DFT results

dried a-SiO2 slab with a free OH coverage of 1.4 nm⁻² and strained Si exposed at the surface, C atom (in C7H6O; bonded to H and 2 C; one of 5 alike) of reacted benzaldehyde (inserted into a surface Si-O bond), θ = 0.69 nm⁻²; PBEsol ΔSCF on r²SCAN+rVV10 geometries (remark: its lab check passed, but had no case like this; one small patch, and a learned potential made the glass; the surface is metastable, as it has a lower form; other products may be lower); EB(C 1s) (adsorbate-free surface E_vac = 0, calibrated to one experimental line): 289.81 eV
the reaction CHNH2* → CNH2* + H* on Ru/Si-terminated CsCl-type RuSi(110); optB88-vdW//rev-vdW-DF2 (remark: the same calculation in rev-vdW-DF2 missed its lab check); intrinsic activation energy of the surface step, from the adsorbed reactant: 0.58 eV
the second transition state in the aqueous cleavage of the Si-N bond of Si(NH2)2F-NHSiH3 (a cluster model of silicon nitride) by water (helped by H2SO4), 3 further explicit waters, etchant at 1 mol/L, its parts already together, associative path; at this point: 2 H transfers; ωB97M-V/SMD//B3LYP-D4; Si-N Wiberg bond order (bond to the leaving group): 0.82; central Si atomic charge (IAO): 1.82 e; IAO partial charge of the leaving nitrogen atom: -1.17 e
amorphous Si2N2O network, reaction Si-N + HF → Si-F + H-N of one molecule with one Si-N bond, for one 1.75 Å Si–N bond chosen for its low-energy transition state, attacked Si coordinated by 4 N, leaving N by 3 Si, Si–N–Si angles 115° and 154° to that bond; r²SCAN+rVV10 (remark: barely checked against measurements; a learned potential made the glass; probably about 0.2 eV too low, to judge by coupled cluster on molecules; the attacked bond doesn't fully break); ΔE‡ (relative to the separated gas molecule and glass): -0.05 eV; E_act with respect to the molecule's most favorable state next to the bond: 0.39 eV
SiH2N(CH3)2* → N(CH3)2* + SiH2* on W(110); rev-vdW-DF2; length of the breaking N-Si bond in the transition state: 2.64 Å; transition-state imaginary-mode wavenumber with immobile slab atoms, sign dropped: 82 cm^-1; net Bader charge of the adsorbate at the transition state: -0.69 e; ZPE correction to Ea,fwd: -0.07 eV
alpha-Al2O3 (R-3c), Br on O's site, net spin 2 μB at charge +3 and 1 μB at charge +2; DD-r²SCAN (remark: one charge is never the lowest (negative U); the spin is unsure; such values missed their lab check); Franck–Condon relaxation energy in charge state +3 after a vertical transition from charge state +2: 1.55 eV; Huang–Rhys factor on the q = +3 potential energy surface, starting from the q = +2 structure: 29; effective phonon frequency ħΩ for charge state +3 in the +3/+2 configuration coordinate diagram: 46 meV; Franck–Condon relaxation energy in charge state +2 after a vertical transition from charge state +3: 1.71 eV; Huang–Rhys factor on the q = +2 potential energy surface, starting from the q = +3 structure: 30; effective phonon frequency ħΩ for charge state +2 in the +3/+2 configuration coordinate diagram: 50 meV
H-terminated Ge(100)-(2×1) with one H per dimer atom, reaction Ge-H* + SiMe3(NMe2) → Ge-SiMe3* + HNMe2 (ligand exchange on a hydrogen-ended surface), in-plane supercell area 1.28 nm²; r²SCAN+rVV10 (remark: not checked against measurements); Ea (relative to the adsorbed state): 0.82 eV; apparent activation energy (TS relative to the separated reactants): 0.37 eV; barrier for the back reaction of the adsorbed products: 0.77 eV; overall barrier height, largest energy difference between any state and a later, higher one, counting desorption: 0.82 eV
amorphous In-Ga-Zn oxide (In:Ga:Zn = 2:1:1), O atom (bonded to 2 In and 1 Ga; 3.96 Å from the defect) at an O vacancy holding one H (charge +1; as H on metal; the missing O was bonded to 2 In and 1 Ga; nearest metals In at 2.1 Å, In at 2.4 Å, Zn at 2.6 Å, Ga at 2.7 Å and Zn at 3.1 Å); LAK on r²SCAN geometries (remark: such values missed their lab check; a learned potential made the glass); ¹⁷O quadrupolar coupling constant C_Q: 4.68 MHz
the reaction Cu(dmap)2* → Cu(CH3N(CH3)CH2CH(CH2)O)(dmap)* + H* on Al-terminated θ-CuAl2(001) precovered with 3.8 CH3 per nm², 1.83 nm² cell, dmap: 1-dimethylamino-2-propoxide; RPBE//rev-vdW-DF2 (remark: the surface itself rearranges; the layer rearranges into a higher form than its reference, and a lower one may exist; the search may have missed a lower arrangement of the layer); intrinsic activation energy of the surface step, from the adsorbed reactant: 1.61 eV; transition-state energy relative to the gas-phase reactant: 0.12 eV
gas-phase dissociation MoCp(OMe)2 → MoCp(OMe) + OCH3; B2GP-PLYP-D3(BJ)//ωB97X-D3(BJ) (remark: not checked against measurements); ΔE_diss(0 K): 3.23 eV
Si-terminated MoSi2(10-11) slab (hexagonal bulk structure) with Mo(CO)6 adsorbed; rev-vdW-DF2 (remark: this method missed its lab check); adsorption energy E_ads (negative = bound): -0.40 eV; ΔEf [Mo(s), CH4(g), H2O(g), H2(g) reference]: 11.03 eV
asymmetric 48.2° grain boundary (5 -7 1)/(-1 -1 1) (Σ15) in CsCl-type RuAl; r2SCAN meta-GGA; areal excess volume: 0.31 Å; minimum Al-Al distance: 2.57 Å; smallest distance between an aluminum atom and any ruthenium atom: 2.33 Å; minimum Ru-Ru distance: 2.36 Å